Calculated properties

## C4H9N5 (C2/c), -0.5% biaxial strain parallel to (001)
HSE06+D3 results
longest distance from H to its first shell of neighbours: 1.092 Å
strain normal to the (001) plane: 0.518 %

## C18H8N4O2 (P21/c)
r²SCAN+D3(BJ) results
longest distance from H to its first shell of neighbours: 1.083 Å

## C16H20S2 (P-1), at 4 GPa
r²SCAN+D3(BJ) results
longest distance from H to its first shell of neighbours: 1.090 Å
change in volume: -16.40 %

## C12H6N2O2S2 (P21/c), at 4 GPa
r²SCAN+D3(BJ) results
longest distance from H to its first shell of neighbours: 1.078 Å
change in volume: -14.65 %

## C31H16Br2N9 (P-1), at 1.5 GPa
r²SCAN+D3(BJ) results
longest distance from H to its first shell of neighbours: 1.088 Å
change in volume: -9.068 %

## C6H3Cl3 (C2/c), at 1 GPa
HSE06+D3 results
longest distance from H to its first shell of neighbours: 1.081 Å
change in volume: -9.375 %

## C20H20F6O4PS12 (P-1), +1.5% uniaxial strain along [010]
r²SCAN+D3(BJ) results
longest distance from H to its first shell of neighbours: 1.096 Å

## C6H18SSi2 (C2/c), at 6 GPa
HSE06+D3 results
longest distance from H to its first shell of neighbours: 1.087 Å
change in volume: -24.92 %

## C30H20 (P-1), at 1 GPa
HSE06+D3 results
longest distance from H to its first shell of neighbours: 1.084 Å
change in volume: -7.394 %

## C10H6Cl2AuI4N2 (P-1), -3% biaxial strain parallel to (001)
r²SCAN+D3(BJ) results
longest distance from H to its first shell of neighbours: 1.081 Å
strain normal to the (001) plane: 4.855 %

## C20H10N2 (P-1), at 1.5 GPa
r²SCAN+D3(BJ) results
longest distance from H to its first shell of neighbours: 1.084 Å
change in volume: -8.269 %

## C4H4Cl2 (P-1)
HSE06+D3 results
longest distance from H to its first shell of neighbours: 1.085 Å

## C20H14N2S6 (P21/c), at 3 GPa
r²SCAN+D3(BJ) results
longest distance from H to its first shell of neighbours: 1.086 Å
change in volume: -12.69 %

## C2H6Br5SeTa (Cmc21), +0.8% biaxial strain parallel to (100)
r²SCAN+D3(BJ) results
longest distance from H to its first shell of neighbours: 1.088 Å
strain normal to the (100) plane: -0.320 %

## C7H8S (P21), +3.6% biaxial strain parallel to (010)
r²SCAN+D3(BJ) results
longest distance from H to its first shell of neighbours: 1.348 Å
strain normal to the (010) plane: -4.033 %

## C2H2N2S (Pnma), at 2 GPa
r²SCAN+D3(BJ) results
longest distance from H to its first shell of neighbours: 1.018 Å
change in volume: -12.71 %

## C22H10Cl4N2 (P-1), at 2 GPa
r²SCAN+D3(BJ) results
longest distance from H to its first shell of neighbours: 1.084 Å
change in volume: -10.86 %

## C24H18N6 (P-1), at 1 GPa
HSE06+D3 results
longest distance from H to its first shell of neighbours: 1.092 Å
change in volume: -7.935 %

## C6H16O14 (P-1), at 1 GPa
HSE06+D3 results
longest distance from H to its first shell of neighbours: 1.004 Å
change in volume: -2.806 %

## CsH5P2O8 (P-1), +3% biaxial strain in the (100) plane
r²SCAN results
longest distance from H to its first shell of neighbours: 1.058 Å

## C3H3N7O3 (P-1), +0.8% biaxial strain parallel to (100)
HSE06+D3 results
longest distance from H to its first shell of neighbours: 1.090 Å
strain normal to the (100) plane: -0.405 %

## C2H8ClNOGe (P-1), at 1.5 GPa
HSE06+D3 results
longest distance from H to its first shell of neighbours: 1.509 Å
change in volume: -12.94 %

## Sn2H2Cl4 (P21/c), at 1 GPa
r²SCAN+rVV10 results
longest distance from H to its first shell of neighbours: 1.695 Å
change in volume: -7.629 %

## C26H16O2 (P21/c), at 1 GPa
HSE06+D3 results
longest distance from H to its first shell of neighbours: 1.084 Å
change in volume: -7.412 %

## C14H12Br4 (P-1), at 1 GPa
HSE06+D3 results
longest distance from H to its first shell of neighbours: 1.086 Å
change in volume: -7.758 %

## C18H14O2S2 (P-1), at 2 GPa
r²SCAN+D3(BJ) results
longest distance from H to its first shell of neighbours: 1.108 Å
change in volume: -10.44 %

## C16H4Cl4N4 (P-1), at 6 GPa
HSE06+D3 results
longest distance from H to its first shell of neighbours: 1.077 Å
change in volume: -22.09 %

## C18H4F4N4S4 (P-1), at 1 GPa
HSE06+D3 results
longest distance from H to its first shell of neighbours: 1.082 Å
change in volume: -7.006 %

## C4H5N3O2 (P1)
r²SCAN+D3(BJ) results
longest distance from H to its first shell of neighbours: 1.088 Å

## C18H10Cl2O2S2 (P-1), ε_[100] = -2.4%, uniaxial
r²SCAN+D3(BJ) results
longest distance from H to its first shell of neighbours: 1.091 Å

## C3H5N9 (P-1), at 3 GPa
HSE06+D3 results
longest distance from H to its first shell of neighbours: 1.089 Å
change in volume: -13.12 %

## C5H5BrClN (Pca21)
r²SCAN+D3(BJ) results
longest distance from H to its first shell of neighbours: 1.083 Å